DFT results

derived from a calculation of effective masses (r²SCAN on HSE06+D3's structure, without spin-orbit coupling) gives InGaTe2 in R3m a contrast between the electrons' and the holes' directions in r2SCAN of 17.8.